1. Mn3Cu13 (Im-3m), double counting: fixed, bands: r2scan, kelvin: 600: r2SCAN+DMFT at 600 K with a fixed double counting change in resistivity ρ on lowering the assumed scattering rate from Γ to Γ/10 13 %, DMFT power factor in the paramagnetic state at 600 K 21.9 μW/(cm K²), paramagnetic DMFT electronic thermal conductivity at 600 K 19.4 W m⁻¹ K⁻¹
2. Fe5Al6 (Immm): r2SCAN+DMFT at 600 K with a fixed double counting change in resistivity ρ on lowering the assumed scattering rate from Γ to Γ/10 13 %, DMFT power factor in the paramagnetic state at 600 K 1.0 μW/(cm K²), electronic contribution to the thermal conductivity at 600 K (DMFT) 10.5 W m⁻¹ K⁻¹